Simulation summary

LAK on r²SCAN geometries predicts that AlAs (F-43m) at a substitutional O doping level of 3.4×10²⁰ cm⁻³ (As-site dopant fraction x = 1.56%) (neutral dopant in a 3m configuration, repeated periodically, cell clamped at the dopant-free r2SCAN lattice, SO coupling ignored) (remark: not checked against measurements) has an O share of the CB edge of 0.4 % and a minority-spin CBM minus majority-spin CBM of 0.025 eV.